Simulation summary

| Formula | Space group | Functional | Shortest Ge–neighbor distance in the first coordination shell [Å] | Longest Ge bond length in the first coordination shell [Å] |
|---|---|---|---|---|
| Sn2SiGe3 | Cm | DFT (r2SCAN) | 2.386 | 2.692 |
| PtNi3Ge4 | Pm | DFT (PBE) | 2.331 | 2.876 |
| HfMn3Fe3SiGe5 | P2 | DFT (PBEsol) | 2.441 | 3.131 |
| ScTaPb2Ge2 | C2 | DFT (PBE) | 2.822 | 2.943 |